DFT results

| formula | system | functional | remark | E_seg relative to a substitutional site in bulk Ru (negative if bound) [eV] |
|---|---|---|---|---|
| Zn at the Σ13 (31-40)[0001] symmetric tilt grain boundary in hcp Ru | substituting on the most compressed Ru site, one solute atom per 0.83 nm² | DFT-r2SCAN | this method missed its lab check | -0.47 |